With PBEsol+SOC, we obtain for Sc2TiZn3 (Cmmm, No. 65) a mean density of states in a window of roughly ±0.2 eV centred on E_F of 0.948 states/eV per atom, a max. atomic spin moment m_s of 0.487 Bohr magnetons and a maximum on-site orbital magnetic moment (absolute value) of 0.010 Bohr magnetons. Calculations on AlTiPt6 (P4/mmm) (on the lattice of MgTiPt6) with hybrid DFT (HSE06) yield a mean density of states in a window of roughly ±0.2 eV centred on E_F of 0.415 states/eV per atom.